According to band-to-band tunnelling in the simulated diode, from HSE06-matched PBE bands, GaP with a dopant density of 1 × 10¹⁶ cm⁻³ over a thickness of 1.8 µm (remark: an upper limit) has a base-10 logarithm of the tunnel current density at breakdown of -20 A/cm².

At the Band-to-band tunnelling model with HSE06 gap and PBE momentum matrix elements level, a 40-micrometre-thick layer of 4H SiC containing 2 × 10¹⁵ dopant atoms per cubic centimetre (remark: an upper limit) shows a base-10 logarithm of the tunnel current density at breakdown of -20 A/cm².

At the band-to-band tunnelling in the simulated diode, from HSE06-matched PBE bands level, 1e15 cm⁻³ doped Al3InAsP3 of thickness 1.5 µm (remark: an upper limit) shows a base-10 logarithm of the tunnel current density at breakdown of -20 A/cm².

According to VASP (PBE), 20 µm of 2H-BP, doped to 7e15 cm⁻³ (remark: an upper limit) has a base-10 logarithm of the tunnel current density at breakdown of -20 A/cm².

According to VASP (PBE), 10 µm of 2H-BN, doped to 5e16 cm⁻³ (remark: an upper limit) has a base-10 logarithm of the tunnel current density at breakdown of -20 A/cm².

At the VASP (mBJ) level, 1e15 cm⁻³ doped Ga2AsP of thickness 2 µm (remark: an upper limit) shows a base-10 logarithm of the tunnel current density at breakdown of -20 A/cm².

According to VASP (mBJ), 1e15 cm⁻³ doped AlGaAs2 of thickness 0.95 µm (remark: an upper limit) has a base-10 logarithm of the tunnel current density at breakdown of -20 A/cm².

At the Quantum ESPRESSO (PBE) level, 20 µm of 2H-C, doped to 4e15 cm⁻³ (remark: an upper limit) shows a base-10 logarithm of the tunnel current density at breakdown of -20 A/cm².

At the VASP (PBE) level, 1.15 µm of Al3InP4, doped to 1e15 cm⁻³ (remark: an upper limit) shows a base-10 logarithm of the tunnel current density at breakdown of -20 A/cm².

At the band-to-band tunnelling in the simulated diode, from HSE06-matched PBE bands level, 0.95 µm of InP, doped to 1e15 cm⁻³ shows a base-10 logarithm of the tunnel current density at breakdown of -13.8 A/cm².

At the VASP (PBE) level, 5e15 cm⁻³ doped AlAs of thickness 1.5 µm (remark: an upper limit) shows a base-10 logarithm of the tunnel current density at breakdown of -20 A/cm².

At the band-to-band tunnelling in the simulated diode, from HSE06-matched PBE bands level, GaAs with a dopant density of 3 × 10¹⁶ cm⁻³ over a thickness of 0.6 µm shows a base-10 logarithm of the tunnel current density at breakdown of -8.49 A/cm².